Relaxed structures from a DFT study of interstitial H at the As core of the Frank partial of vacancy type in GaAs (F-43m)

They can include metastable forms and reference structures, such as a clean host or a free molecule. Learned potentials proposed many of the starting structures, and made any amorphous part.

The defect in the dipole's cell (As308Ga308H, charge +1), relaxed in r2SCAN:
617
Lattice="21.3215 -21.2769 -1.8854 20.0624 21.2769 1.9412 0 0 16.0337" pbc="T T T"
Ga 26.297 -11.042 0.029
As 26.297 -8.583 0.034
Ga 28.54 -7.606 0.014
As 33.068 -7.424 0.041
Ga 7.858 -6.664 0.044
As 28.511 -5.199 0.025
Ga 24.011 -4.545 0.04
As 7.899 -4.196 0.034
Ga 30.554 -3.873 0.037
Ga 10.264 -3.672 -0.038
Ga 3.351 -2.963 0.031
As 24.1 -2.11 0.037
Ga 29.54 -1.693 0.036
Ga 26.363 -1.223 0.021
As 3.495 -0.476 0.043
As 19.113 -18.34 0.091
Ga 21.501 -17.577 0.093
As 21.591 -15.115 0.073
Ga 23.948 -14.337 0.062
Ga 16.95 -14.103 0.077
As 23.977 -11.874 0.051
As 17.005 -11.637 0.069
Ga 19.351 -10.95 0.064
Ga 12.431 -10.415 0.077
As 19.382 -8.499 0.06
As 12.446 -7.96 0.087
Ga 21.705 -7.756 0.052
Ga 14.814 -7.402 0.057
Ga 35.276 -6.243 0.056
As 21.71 -5.309 0.05
As 14.846 -4.967 0.056
Ga 17.193 -4.337 0.062
As 35.281 -3.721 0.053
Ga 37.641 -2.843 0.057
As 17.246 -1.915 0.081
Ga 19.562 -1.174 0.063
Ga 12.628 -0.72 0.081
As 37.712 -0.348 0.05
Ga 10.9 3.465 0.433
As 12.637 1.626 0.916
Ga 9.526 7.6 1.729
As 7.405 6.181 1.931
As 14.092 7.705 1.912
As 9.538 10.057 1.884
Ga 11.683 11.371 1.92
Ga 27.481 -14.296 2.024
As 27.485 -11.792 2.04
Ga 29.689 -10.61 2.019
As 29.764 -8.147 2.038
Ga 25.155 -7.768 2.041
Ga 31.891 -6.762 2.048
As 25.153 -5.317 2.042
Ga 27.41 -4.382 2.029
As 31.887 -4.255 2.045
As 4.492 -3.851 2.035
Ga 6.877 -3.205 2.047
As 27.724 -1.951 2.031
Ga 22.995 -1.249 2.045
As 7.144 -0.7 2.049
As 34.067 -0.299 2.042
Ga 4.801 0.309 2.026
Ga 31.873 0.996 2.03
As 22.984 1.178 2.041
Ga 25.293 1.954 2.03
As 4.98 2.812 2.014
As 32.158 3.477 2.021
Ga 7.383 3.605 2.039
Ga 34.544 4.031 2.024
As 25.296 4.36 2.021
As 18.516 4.533 2.034
Ga 27.644 4.923 2.019
Ga 20.814 5.307 2.02
As 34.655 6.517 2.013
As 27.725 7.356 2.005
As 20.843 7.744 1.993
Ga 30.104 7.856 2.008
Ga 23.159 8.476 1.997
Ga 16.341 8.601 1.974
As 30.125 10.313 1.999
As 23.185 10.918 1.983
As 16.314 11.042 1.953
Ga 25.525 11.592 1.989
Ga 18.618 11.874 1.967
As 25.556 14.039 1.979
As 18.639 14.329 1.956
Ga 20.978 15.105 1.967
As 21.044 17.565 1.96
As 22.687 -18.406 2.103
Ga 17.943 -17.489 2.094
As 25.133 -15.146 2.066
As 18.068 -15.011 2.081
Ga 20.43 -14.277 2.079
As 20.485 -11.813 2.068
As 13.55 -11.341 2.07
Ga 22.821 -11.046 2.057
Ga 15.902 -10.722 2.073
As 22.845 -8.587 2.053
As 15.925 -8.27 2.072
As 8.957 -7.58 2.056
Ga 18.272 -7.627 2.065
Ga 11.307 -6.984 2.062
As 18.296 -5.188 2.067
As 11.318 -4.497 2.067
Ga 20.611 -4.456 2.057
Ga 13.723 -4.136 2.059
Ga 34.056 -2.922 2.05
As 20.687 -2.018 2.057
As 13.701 -1.728 2.068
Ga 16.084 -1.083 2.065
Ga 38.952 0.459 2.053
As 16.242 1.315 2.08
Ga 18.519 2.105 2.05
Ga 13.966 5.317 2.125
As 11.556 4.756 2.551
As 12.705 1.542 3.402
As 10.818 6.925 3.664
Ga 12.897 8.291 3.905
As 12.89 10.726 3.926
As 15.149 14.259 3.946
As 17.503 17.603 3.95
As 19.97 20.879 3.95
Ga 26.283 -11.044 4.046
As 26.287 -8.583 4.048
As 12.45 -7.946 4.043
Ga 28.515 -7.577 4.033
As 33.075 -7.455 4.045
As 28.498 -5.179 4.041
Ga 24.014 -4.547 4.049
Ga 30.55 -3.869 4.046
Ga 3.348 -2.965 4.031
Ga 29.536 -1.69 4.02
Ga 19.557 -1.165 4.047
Ga 26.364 -1.228 4.045
As 3.496 -0.48 4.005
Ga 1.159 0.398 3.999
As 30.533 0.503 4.039
Ga 35.36 0.52 4.038
As 26.393 1.152 4.044
Ga 21.854 2.021 4.043
Ga 15.043 2.144 4.008
As 35.622 3.05 4.032
Ga 3.754 3.655 3.998
As 28.734 4.117 4.043
As 21.904 4.454 4.031
Ga 31.124 4.476 4.038
Ga 24.215 5.192 4.04
Ga 17.426 5.363 4.044
As 31.213 6.934 4.018
Ga 33.578 7.475 4.02
As 24.27 7.62 4.001
As 17.444 7.792 3.991
Ga 26.612 8.269 3.988
Ga 19.741 8.591 4.001
As 26.641 10.703 3.987
As 19.75 11.037 3.978
Ga 29.016 11.237 4
Ga 15.132 11.783 3.954
Ga 22.076 11.793 3.985
As 22.116 14.249 3.974
Ga 24.468 14.955 3.985
Ga 17.468 15.135 3.958
Ga 19.871 18.401 3.959
As 19.113 -18.341 4.103
Ga 21.499 -17.58 4.108
As 21.59 -15.118 4.086
Ga 23.947 -14.341 4.075
Ga 16.95 -14.109 4.084
As 23.968 -11.877 4.065
As 17.006 -11.643 4.074
Ga 19.352 -10.952 4.073
Ga 12.439 -10.402 4.059
As 19.384 -8.501 4.068
Ga 21.707 -7.758 4.06
Ga 14.813 -7.377 4.079
Ga 7.858 -6.655 4.063
Ga 35.277 -6.253 4.059
As 21.712 -5.311 4.059
As 14.837 -4.935 4.086
Ga 17.188 -4.327 4.068
As 7.897 -4.182 4.07
As 35.281 -3.728 4.051
Ga 37.639 -2.845 4.064
As 24.1 -2.113 4.052
As 17.24 -1.904 4.055
Ga 12.682 -0.791 4.106
As 37.71 -0.349 4.055
As 19.549 1.267 4.081
As 8.539 2.606 4.065
As 15.154 4.534 4.072
Ga 10.261 -3.658 4.172
Ga 8.238 0.099 4.151
Ga 10.982 3.159 4.292
As 10.341 -1.233 4.807
Ga 28.609 1.827 4.799
Ga 9.55 7.339 5.798
As 9.601 9.888 5.837
As 7.347 6.149 5.91
As 13.992 7.538 5.941
Ga 11.688 11.326 5.928
As 27.495 -11.805 6.042
Ga 29.72 -10.663 5.967
As 29.776 -8.184 6.008
Ga 31.891 -6.77 6.04
Ga 27.407 -4.374 6.048
As 31.888 -4.258 6.047
As 4.465 -3.855 6.043
As 27.739 -1.946 6.047
As 34.127 -0.331 6.05
Ga 4.661 0.336 6.033
Ga 31.933 0.874 6.04
As 22.935 1.169 6.045
Ga 25.216 1.914 6.036
As 4.948 2.818 6.006
As 32.156 3.413 6.03
Ga 7.359 3.607 6.032
Ga 34.53 4.021 6.035
As 25.335 4.342 6.027
Ga 27.668 5.059 6.024
Ga 20.806 5.297 6.039
As 34.654 6.508 6.027
As 27.711 7.455 6.012
As 20.86 7.737 6
Ga 30.108 7.876 6.015
Ga 16.252 8.527 5.983
Ga 23.172 8.48 6.005
As 30.134 10.329 6.007
As 23.189 10.92 5.991
As 16.283 10.988 5.963
Ga 25.534 11.578 5.998
Ga 18.593 11.848 5.977
As 25.561 14.031 5.991
As 18.626 14.309 5.965
Ga 20.968 15.095 5.974
As 21.039 17.558 5.964
As 22.694 -18.405 6.118
Ga 17.942 -17.487 6.104
As 25.141 -15.148 6.082
As 18.069 -15.009 6.092
Ga 20.43 -14.276 6.09
Ga 27.495 -14.31 6.058
As 20.484 -11.813 6.079
As 13.54 -11.321 6.077
Ga 22.819 -11.044 6.071
Ga 15.901 -10.734 6.077
As 22.844 -8.585 6.066
As 15.926 -8.288 6.071
Ga 25.153 -7.766 6.055
As 8.974 -7.585 6.062
Ga 18.269 -7.628 6.072
Ga 11.358 -7.103 6.074
As 25.152 -5.314 6.055
As 18.288 -5.19 6.071
As 11.407 -4.672 6.078
Ga 20.603 -4.459 6.061
Ga 13.738 -4.011 6.086
Ga 6.83 -3.178 6.067
Ga 34.071 -2.942 6.055
As 20.654 -2.023 6.062
As 13.849 -1.558 6.113
Ga 22.968 -1.258 6.052
Ga 16.199 -1.028 6.074
As 6.919 -0.644 6.088
Ga 38.959 0.456 6.061
As 16.045 1.377 6.114
Ga 18.384 2.119 6.069
As 18.501 4.542 6.065
Ga 13.899 5.095 6.077
As 12.115 3.437 6.403
As 10.378 -1.197 7.335
Ga 28.608 1.829 7.273
As 10.705 6.871 7.85
Ga 12.832 8.216 7.939
As 12.874 10.676 7.939
Ga 28.541 -7.611 8.029
As 33.07 -7.44 8.049
As 28.513 -5.203 8.039
As 7.913 -4.182 8.047
Ga 10.274 -3.63 7.98
Ga 3.35 -2.959 8.048
Ga 29.538 -1.693 8.05
Ga 26.359 -1.222 8.038
Ga 8.333 0.2 7.962
Ga 1.159 0.399 8.037
As 30.531 0.503 8.038
As 26.391 1.157 8.032
As 19.559 1.262 8.043
As 8.586 2.82 8.046
As 35.622 3.047 8.04
Ga 3.767 3.654 8.011
As 28.733 4.123 8.012
As 21.914 4.452 8.039
Ga 31.124 4.478 8.018
Ga 24.222 5.191 8.015
As 31.213 6.935 8.018
Ga 33.574 7.49 8.024
As 24.271 7.62 8.014
As 17.449 7.788 7.982
Ga 26.612 8.268 8.034
Ga 19.745 8.589 7.992
As 26.64 10.701 8.013
As 19.75 11.035 7.982
Ga 29.013 11.236 8.011
Ga 15.112 11.767 7.959
Ga 22.075 11.792 7.991
As 22.11 14.246 7.981
As 15.142 14.251 7.953
Ga 24.459 14.952 7.988
Ga 17.463 15.132 7.965
As 17.504 17.603 7.957
Ga 19.876 18.404 7.967
As 19.993 20.881 7.959
As 19.114 -18.339 8.111
Ga 21.503 -17.576 8.117
As 21.596 -15.115 8.096
Ga 23.956 -14.338 8.09
Ga 16.951 -14.102 8.094
As 23.978 -11.875 8.073
As 17.005 -11.637 8.086
Ga 26.298 -11.045 8.056
Ga 19.351 -10.949 8.082
Ga 12.432 -10.412 8.092
As 26.297 -8.586 8.054
As 19.381 -8.497 8.077
As 12.447 -7.956 8.102
Ga 21.703 -7.754 8.069
Ga 14.814 -7.396 8.067
Ga 7.865 -6.653 8.059
Ga 35.275 -6.25 8.069
As 21.707 -5.308 8.067
As 14.845 -4.961 8.061
Ga 24.008 -4.544 8.057
Ga 17.189 -4.325 8.076
Ga 30.553 -3.872 8.05
As 35.281 -3.726 8.067
Ga 37.639 -2.845 8.073
As 24.095 -2.109 8.054
As 17.237 -1.903 8.096
Ga 19.555 -1.169 8.079
Ga 12.698 -0.606 8.09
As 3.495 -0.474 8.061
As 37.712 -0.35 8.067
Ga 35.361 0.518 8.062
Ga 21.86 2.019 8.051
As 15.113 4.527 8.116
Ga 17.389 5.361 8.077
Ga 14.957 2.124 8.219
Ga 10.708 4.372 8.163
As 12.603 1.728 8.86
Ga 9.479 7.569 9.82
As 14.095 7.668 9.941
As 9.54 10.03 9.9
Ga 11.686 11.351 9.932
Ga 29.695 -10.616 10.04
Ga 27.409 -4.382 10.042
As 4.501 -3.841 10.049
Ga 6.888 -3.183 10.047
As 27.723 -1.951 10.044
As 7.168 -0.668 10.032
Ga 4.81 0.313 10.038
Ga 31.873 0.996 10.046
Ga 25.291 1.954 10.048
As 4.972 2.814 10.03
As 32.158 3.477 10.038
Ga 7.37 3.609 10.027
Ga 34.544 4.031 10.04
As 25.296 4.36 10.039
Ga 27.644 4.924 10.036
Ga 20.821 5.308 10.043
As 7.368 6.181 9.965
As 34.656 6.517 10.029
As 27.725 7.356 10.022
As 20.847 7.746 10.008
Ga 30.105 7.856 10.024
Ga 23.162 8.48 10.013
Ga 16.341 8.597 9.979
As 30.126 10.313 10.016
As 23.189 10.922 9.999
As 16.309 11.036 9.968
Ga 25.529 11.599 10.005
Ga 18.616 11.872 9.982
As 25.562 14.047 9.995
As 18.638 14.326 9.973
Ga 20.977 15.105 9.984
As 21.043 17.565 9.977
As 22.698 -18.404 10.126
Ga 17.942 -17.488 10.112
As 25.148 -15.147 10.099
As 18.069 -15.01 10.098
Ga 20.43 -14.276 10.098
Ga 27.5 -14.299 10.085
As 20.485 -11.812 10.085
As 27.49 -11.794 10.068
As 13.55 -11.341 10.085
Ga 22.821 -11.044 10.077
Ga 15.902 -10.719 10.088
As 22.844 -8.586 10.07
As 15.923 -8.267 10.085
As 29.768 -8.152 10.05
Ga 25.155 -7.767 10.059
As 8.958 -7.58 10.069
Ga 18.27 -7.623 10.081
Ga 11.307 -6.98 10.076
Ga 31.893 -6.763 10.055
As 25.152 -5.316 10.057
As 18.292 -5.183 10.081
As 11.322 -4.495 10.078
Ga 20.607 -4.453 10.073
As 31.888 -4.256 10.055
Ga 13.731 -4.136 10.069
Ga 34.056 -2.923 10.064
As 20.681 -2.015 10.074
As 13.705 -1.741 10.066
Ga 22.99 -1.248 10.062
Ga 16.077 -1.076 10.092
As 34.067 -0.299 10.058
Ga 38.952 0.459 10.069
As 22.98 1.18 10.058
As 16.257 1.32 10.096
Ga 18.526 2.101 10.072
As 18.528 4.53 10.062
Ga 13.983 5.277 10.132
As 11.569 4.755 10.557
As 12.792 1.431 11.377
As 10.839 6.895 11.712
Ga 12.893 8.298 11.915
As 12.891 10.732 11.941
Ga 28.516 -7.574 12.044
Ga 3.352 -2.962 12.046
Ga 29.538 -1.691 12.034
As 3.501 -0.477 12.018
Ga 1.163 0.401 12.014
Ga 15.058 2.129 12.033
As 8.559 2.572 12.046
As 35.621 3.05 12.049
Ga 3.772 3.654 12.026
As 31.213 6.933 12.034
Ga 33.578 7.476 12.036
As 24.27 7.62 12.018
As 17.441 7.792 12.004
Ga 26.612 8.27 12.004
Ga 19.74 8.591 12.013
As 26.642 10.703 12.003
As 19.751 11.039 11.992
Ga 29.017 11.237 12.016
Ga 15.133 11.787 11.969
Ga 22.078 11.796 12
As 15.15 14.263 11.961
As 22.12 14.253 11.99
Ga 24.473 14.962 12
Ga 17.469 15.137 11.974
As 17.504 17.605 11.966
Ga 19.872 18.403 11.976
As 19.97 20.88 11.968
As 19.115 -18.34 12.12
Ga 21.503 -17.581 12.126
As 21.591 -15.118 12.104
Ga 23.948 -14.341 12.096
Ga 16.948 -14.107 12.099
As 23.97 -11.877 12.083
As 17.004 -11.641 12.09
Ga 19.35 -10.95 12.089
Ga 26.286 -11.042 12.069
Ga 12.438 -10.404 12.074
As 26.288 -8.581 12.065
As 19.382 -8.499 12.083
As 12.449 -7.949 12.056
Ga 21.706 -7.756 12.076
Ga 14.813 -7.381 12.097
As 33.075 -7.436 12.057
Ga 7.855 -6.659 12.073
Ga 35.279 -6.244 12.074
As 21.711 -5.31 12.074
As 28.498 -5.177 12.053
As 14.837 -4.942 12.101
Ga 24.014 -4.546 12.065
Ga 17.187 -4.329 12.088
As 7.894 -4.187 12.073
Ga 30.552 -3.87 12.058
As 35.282 -3.722 12.066
Ga 37.64 -2.841 12.08
As 24.1 -2.111 12.067
As 17.238 -1.906 12.078
Ga 19.555 -1.167 12.07
Ga 26.365 -1.228 12.061
Ga 12.693 -0.848 12.132
As 37.711 -0.347 12.071
As 30.534 0.503 12.055
Ga 35.36 0.521 12.054
As 26.393 1.152 12.061
As 19.554 1.265 12.103
Ga 21.857 2.02 12.065
Ga 11.041 2.937 12.117
As 28.735 4.117 12.059
As 15.146 4.523 12.106
As 21.908 4.453 12.054
Ga 31.124 4.477 12.054
Ga 24.218 5.192 12.059
Ga 17.422 5.361 12.063
Ga 10.261 -3.674 12.182
Ga 8.23 0.077 12.16
As 10.338 -1.252 12.822
Ga 28.61 1.827 12.816
H 10.799 5.131 13.859
As 9.613 9.917 13.865
Ga 11.694 11.352 13.945
Ga 29.721 -10.641 13.987
As 29.773 -8.166 14.025
Ga 4.66 0.334 14.049
As 4.997 2.817 14.027
As 32.155 3.413 14.047
Ga 7.438 3.604 14.035
As 25.338 4.341 14.045
Ga 27.67 5.059 14.041
As 7.423 6.154 13.954
As 34.653 6.509 14.043
Ga 9.648 7.389 13.951
As 27.71 7.455 14.029
As 14.002 7.645 13.978
As 20.855 7.737 14.016
Ga 30.107 7.876 14.032
Ga 23.169 8.479 14.02
Ga 16.275 8.561 13.996
As 30.133 10.328 14.024
As 23.187 10.919 14.007
As 16.295 11.015 13.981
Ga 25.531 11.575 14.013
Ga 18.604 11.86 13.992
As 25.558 14.028 14.007
As 18.632 14.319 13.982
Ga 20.973 15.1 13.989
As 21.043 17.562 13.98
As 22.706 -18.405 14.132
Ga 17.94 -17.487 14.12
As 25.15 -15.149 14.096
As 18.065 -15.008 14.107
Ga 20.426 -14.275 14.104
Ga 27.511 -14.322 14.074
As 20.482 -11.812 14.094
As 27.504 -11.808 14.058
As 13.539 -11.321 14.093
Ga 22.817 -11.042 14.085
Ga 15.9 -10.735 14.095
As 22.844 -8.584 14.081
As 15.925 -8.288 14.09
Ga 25.153 -7.762 14.07
As 8.97 -7.588 14.077
Ga 18.269 -7.631 14.089
Ga 11.356 -7.117 14.089
Ga 31.892 -6.763 14.058
As 25.153 -5.311 14.07
As 18.29 -5.195 14.088
As 11.406 -4.689 14.09
Ga 20.605 -4.462 14.08
Ga 27.41 -4.375 14.063
As 31.887 -4.252 14.064
Ga 13.74 -4.039 14.11
As 4.457 -3.868 14.058
Ga 6.821 -3.209 14.073
Ga 34.072 -2.939 14.073
As 20.658 -2.026 14.079
As 27.743 -1.947 14.061
As 13.847 -1.587 14.147
Ga 22.972 -1.26 14.069
Ga 16.198 -1.045 14.102
As 6.899 -0.686 14.083
As 34.127 -0.329 14.067
Ga 38.961 0.457 14.078
Ga 31.933 0.875 14.057
As 22.939 1.167 14.065
As 16.048 1.363 14.138
Ga 25.219 1.913 14.055
Ga 18.392 2.116 14.093
Ga 34.529 4.022 14.052
As 18.496 4.54 14.083
Ga 13.952 5.232 14.091
Ga 20.804 5.297 14.058
As 11.754 4.023 14.206
As 10.328 -1.242 15.347
Ga 28.61 1.829 15.289
As 10.889 6.842 15.942
Ga 8.254 0.105 15.994
As 26.395 1.156 16.05
Ga 3.786 3.653 16.022
As 28.734 4.123 16.029
Ga 31.124 4.478 16.035
Ga 24.222 5.19 16.031
As 31.212 6.935 16.035
Ga 33.573 7.49 16.041
As 24.268 7.619 16.03
As 17.441 7.792 16.002
Ga 12.796 8.335 15.97
Ga 26.609 8.266 16.05
Ga 19.741 8.584 16.011
As 26.637 10.698 16.029
As 12.9 10.762 15.96
As 19.747 11.032 15.999
Ga 29.01 11.233 16.027
Ga 15.135 11.807 15.979
Ga 22.072 11.787 16.008
As 22.105 14.24 15.998
As 15.153 14.28 15.971
Ga 24.453 14.941 16.004
Ga 17.473 15.147 15.982
As 17.51 17.614 15.974
Ga 19.881 18.409 15.983
As 19.997 20.885 15.974
Ga 1.16 0.4 16.054
As 30.532 0.504 16.055
Ga 35.361 0.519 16.079
As 19.561 1.258 16.065
Ga 21.863 2.017 16.07
As 8.542 2.646 16.096
As 35.621 3.048 16.056
As 15.064 4.544 16.13
As 21.915 4.45 16.055
Ga 17.371 5.363 16.083
Ga 14.992 2.152 16.23
